First-principles data

1. Rb3Ce2PuS6 (space group C2/m): r2SCAN+rVV10 electron eff. mass (5° off the (100) normal) 37 m0, effective electron mass in the b direction 41 m0